DFT results

* InGaZnO4 (R3m) with Ti on 11.1% of the Zn sites (1.4×10²¹ cm⁻³), crystal with Ga and Zn in separate layers, periodic array of neutral dopants, at the undoped r2SCAN lattice, no spin-orbit coupling: HSE06 on r2SCAN geometries (remark: not checked against measurements) Ti character of the CBM 0.5 %, CBM exchange splitting ΔEex (minority − majority) 0.008 eV
* β-Ga2O3 (C2/m) with Ti on 4.17% of the Ga sites (1.6×10²¹ cm⁻³), periodic array of neutral dopants, site beside 6 O, at the undoped r2SCAN lattice, site symmetry m, no spin-orbit coupling: LAK on r2SCAN geometries (remark: not checked against measurements; dopant states pin the Fermi level, so the carrier count is an estimate) Ti character of the CBM 9.5 %, CBM exchange splitting ΔEex (minority − majority) 0.028 eV
* ZnO (P63mc) with Ti on 2.08% of the Zn sites (8.8×10²⁰ cm⁻³), periodic array of neutral dopants, at the undoped r2SCAN lattice, no spin-orbit coupling: TASK on r2SCAN geometries (remark: not checked against measurements) Ti character of the CBM 0.5 %, CBM exchange splitting ΔEex (minority − majority) 0.006 eV